Computed values

According to r2SCAN+U, MgCoFe2Ti3(PO4)6 (P1) has a Js of 0.23 T.
At the r2SCAN meta-GGA level, FeRhPtZn (F-43m) shows a Js of 0.92 T and a DOS spin polarization at EF of -70 %.
At the r2SCAN+rVV10 level, Am3SbTe2 (Immm) shows a Js of 1.19 T and a DOS spin polarization at EF of 100 %.
At the r2SCAN+U level, RbCoSbF6 (P3) shows a Js of 0.23 T.